Simulation summary

| Compound | Space group | System | Functional | Remark | Result |
|---|---|---|---|---|---|
| Pd7Sn | Fm-3m | - | SOGGA | - | cell volume per atom 14.9 Å3/atom |
| MnAg<sub>3</sub>S<sub>4</sub> (manganese silver sulfide) | No. 121 | - | MACE-MPA-0 (machine-learned potential) | - | bulk elastic modulus 55 GPa |
| Zr-Fe-Al compound Zr<sub>2</sub>Fe<sub>2</sub>Al | No. 71 | - | HSE06 | - | frequency of the lowest Γ-point optical mode (negative values denote imaginary frequencies) 138.2 cm^-1 |
| NiAl2 | P-3m1 | - | r²SCAN | - | resistivity ρ at 300 K 6.4 μΩ·cm |
| In3GaPSb3 | Pm | +3% shear strain between [001] and [010] | SevenNet-l3i5 (machine-learned potential) | without LO-TO splitting | maximum zone-center phonon frequency (no LO-TO splitting) 295 cm^-1 |
| Ta-Cu-Zn compound TaCuZn<sub>2</sub> | No. 123 | - | PBEsol | without LO-TO splitting | maximum zone-center phonon frequency (no LO-TO splitting) 228 cm^-1 |
| Cd<sub>3</sub>Zn<sub>4</sub>O<sub>7</sub> (cadmium zinc oxide) | No. 160 | - | SevenNet-l3i5 (machine-learned potential) | - | bulk elastic modulus 113 GPa |
| Fe-Co compound Fe<sub>2</sub>Co | No. 12 | - | PBEsol+SOC | - | density of states within about 0.4 eV of the Fermi energy 0.708 states/eV per atom; largest local magnetic moment (spin contribution) 2.550 μ_B; maximum absolute local orbital moment 0.072 μ_B |
| LiIrS<sub>2</sub> (lithium iridium sulfide) | No. 164 | - | rev-vdW-DF2 | - | frequency of the lowest Γ-point optical mode (negative values denote imaginary frequencies) 169.1 cm^-1 |
| In<sub>3</sub>Al<sub>4</sub>P<sub>3</sub>As<sub>4</sub> | No. 160 | - | r²SCAN | - | cell volume per atom 24.1 Å3/atom |
| NaLaTe2 | R-3m | - | PET-OMat-S (machine-learned potential) | - | cell volume per atom 35.2 Å3/atom |
| Lu-Ni-Sn compound LuNi<sub>4</sub>Sn | No. 216 | - | r²SCAN | - | heat of formation -0.37 eV/atom |